Calculated properties

* Ge2Si (space group P4_32_12, #96): HSEsol calculated least direct gap 1.48 eV, calculated band gap with spin-orbit coupling 1.38 eV, density 4.97 g/cm³, energy above competing phases 161 meV/atom
* Mg2O9Ta2Zr (space group R-3c, #167): hybrid DFT (HSE06) calculated least direct gap 5.66 eV, calculated band gap with spin-orbit coupling 5.58 eV, density 6.62 g/cm³, energy above competing phases 55 meV/atom
* GaGeNbO6 (space group P4_2nm, #102): hybrid DFT (HSE06) calculated least direct gap 3.35 eV, density 5.94 g/cm³, energy above competing phases 58 meV/atom
* AsBa5K2Sb3 (space group Cmcm, #63): hybrid DFT (HSE06) calculated least direct gap 1.04 eV, calculated band gap with spin-orbit coupling 0.96 eV
* NaMoO2 (space group P-1): hybrid DFT (HSE06) calculated least direct gap 2.00 eV, density 5.98 g/cm³, energy above competing phases 37 meV/atom
* ordered In0.2Al0.8As (space group I-4m2, #119): hybrid DFT (HSE06) calculated least direct gap 2.04 eV, calculated band gap with spin-orbit coupling 1.88 eV
* body-centered tetragonal NbO2 (space group I4_1/a, #88): hybrid DFT (HSE06) calculated least direct gap 1.64 eV
* TlCuZrSe3 (space group Cmcm): hybrid DFT (HSE06) calculated least direct gap 1.09 eV